compound, case, method, remark, result
OH-terminated amorphous SiO2 (4.1 OH nm⁻²), "etch step (*O)SiF3 + PF3(g) → *OPF2 + SiF4(g) (PF3 breaking the last Si-O back bond; once the site has reacted with 2 HF), surface Si with pre-reaction bonds to F of 1.56, 1.57 and 1.57 Å and to O of 1.60 Å, of which the 1.60 Å one breaks, lateral cell area 1.45 nm²", transition-state theory on HSE06-D3(BJ)//r2SCAN+rVV10, "r2SCAN+rVV10 missed its lab check on barriers; a higher saddle may lie on the way; one patch of a glass that a learned potential made; one site of one small amorphous model; the surface is metastable, as it has a lower form", log₁₀ of the barrier-crossing rate (s⁻¹ per free site) from the gas phase at 25 °C and 1 Torr -26.4; log₁₀ of the barrier-crossing rate (s⁻¹ per free site) from the gas phase at 250 °C and 1 Torr -14.8; log₁₀ of the barrier-crossing rate (s⁻¹ per free site) from the gas phase at 600 °C and 1 Torr -8.5; log₁₀[k(25 °C)/s⁻¹] for reaction from the adsorbed complex -19.9; log₁₀[k(250 °C)/s⁻¹] for reaction from the adsorbed complex -6.4; log₁₀[k(600 °C)/s⁻¹] for reaction from the adsorbed complex 0.7
2×1 reconstruction of the clean Si(001) surface, "reaction SiH2Cl2(g) → SiHCl2* + H* (dissociative adsorption) at neighbouring atoms of two dimers in one row (bare Si and bare Si), 2.36 nm² surface cell", transition-state theory on rev-vdW-DF2//r2SCAN+rVV10, r2SCAN+rVV10 missed its lab check on barriers; the path was followed in a higher electronic state, "log10 r (r in s⁻¹ per free site), from the gas phase at 1 Torr and 400 °C 2.0; log10 r (r in s⁻¹ per free site), from the gas phase at 1 Torr and 600 °C 1.9; log10 r (r in s⁻¹ per free site), from the gas phase at 1 Torr and 800 °C 1.9; log10 r (r in s⁻¹ per free site), from the gas phase at 1 Torr and 1000 °C 1.9; lg(k/s⁻¹), adsorbed state → TS, at 400 °C 10.3; lg(k/s⁻¹), adsorbed state → TS, at 600 °C 10.7"